r²SCAN predicts that orthorhombic In2Au4BiSb (space group Amm2) (+1.6% uniaxial strain along [010], other dimensions held) has a mean distance to the nearest neighbour of 2.836 Å, a shortest distance from In to its first shell of neighbours of 2.845 Å and a longest distance from In to its first shell of neighbours of 3.246 Å.